According to r2SCAN, trigonal indium gallium oxide (In2Ga4O9) [P-3c1, No. 165] has a Fröhlich coupling constant α for electrons of 1.11, an electron polaron binding energy Ep of 82 meV, a polaron mass for electrons of 0.28 m_0 and a ⟨ħω_LO⟩ of 73 meV.